| Crystal | Space group | lab value | Functional | Maximum local magnetic moment [Bohr magnetons] | Saturation magnetic polarisation Js [T] | Ferromagnetic stabilization energy relative to the lowest competing magnetic order [meV per magnetic atom] |
|---|---|---|---|---|---|---|
| 9R-MnBaO3 | No. 166 | MnBaO3 (hexagonal, P63/mmc): ordered moment 3 μB (for Mn, 1.8 K) | r2SCAN+U | 2.57 | 0.00 | -64 |